DFT results

[BEEF-vdW] C15 Fe2Gd: spin moment at the Gd site = 7.41 Bohr magnetons, spin moment at the Fe site = 2.35 Bohr magnetons
[r²SCAN, with HSE06's ε∞] MnWO4 [P2/c]: static dielectric constant κ = 15.5; vs observed: static permittivity = 19.3 (298 K, eps11 component, 5-500 kHz)